LDA predicts that GeSnC (I41md) has a D(E) averaged from about 0.4 eV below to about 0.4 eV above E$_{F}$ of 0.347 states/eV per atom. WC gives Fe$_{2}$PtPdGe$_{2}$ (P4mm, #99) a D(E) averaged from about 0.4 eV below to about 0.4 eV above E$_{F}$ of 0.731 states/eV per atom, a spin polarisation in the vicinity of the Fermi level of -68.41 %, a maximum local spin moment of 1.910 Bohr magnetons, a magneto-crystalline anisotropy energy per atom (positive values indicate an easy axis) of 0.185 meV/atom, a magnetocrystalline anisotropy energy density (positive for an easy axis) of 2.152 MJ/m³ and a local orbital moment on the most magnetic species of 0.054 Bohr magnetons. r2SCAN-L predicts that ordered Zr$_{0.5}$Ti$_{0.5}$TaV$_{2}$Ge$_{2}$ (Pmm2, #25) (1/1 superlattice) has a D(E) averaged from about 0.4 eV below to about 0.4 eV above E$_{F}$ of 0.506 states/eV per atom. r2SCAN predicts that Fe2Co4AlGa (P4/mmm) (1 + 1 superlattice) has a D(E) averaged from about 0.4 eV below to about 0.4 eV above E$_{F}$ of 0.417 states/eV per atom, a spin polarisation in the vicinity of the Fermi level of -10.65 % and a maximum local spin moment of 2.922 Bohr magnetons. optB88-vdW predicts that Ti$_{2}$Si (I4/mcm, #140) has a D(E) averaged from about 0.4 eV below to about 0.4 eV above E$_{F}$ of 0.683 states/eV per atom. mBEEF predicts that ZrVPt$_{4}$Ga$_{2}$ (P$\bar{3}$m1, #164) (2/2 superlattice) has a D(E) averaged from about 0.4 eV below to about 0.4 eV above E$_{F}$ of 0.509 states/eV per atom. WC predicts that ZrTl6 (Fm-3m) has a D(E) averaged from about 0.4 eV below to about 0.4 eV above E$_{F}$ of 0.548 states/eV per atom. OFR2 gives BaSrCuO$_{3}$ (Pmmm, #47) (1/1 superlattice) a D(E) averaged from about 0.4 eV below to about 0.4 eV above E$_{F}$ of 0.129 states/eV per atom and a spin polarisation in the vicinity of the Fermi level of 12.19 %. r2SCAN+rVV10 predicts that NbNi$_{2}$ (Immm, #71) has a D(E) averaged from about 0.4 eV below to about 0.4 eV above E$_{F}$ of 0.712 states/eV per atom. HSE06 predicts that HfLi$_{2}$Ag$_{2}$Hg (Cm, #8) has a D(E) averaged from about 0.4 eV below to about 0.4 eV above E$_{F}$ of 0.347 states/eV per atom. MGGAC gives MnNiN (P2/m, #10) (1/1 superlattice) a D(E) averaged from about 0.4 eV below to about 0.4 eV above E$_{F}$ of 0.536 states/eV per atom, a spin polarisation in the vicinity of the Fermi level of 7.78 % and a maximum local spin moment of 2.745 Bohr magnetons. PBEsol gives HfRu2Cu (P4/mmm) a D(E) averaged from about 0.4 eV below to about 0.4 eV above E$_{F}$ of 1.052 states/eV per atom.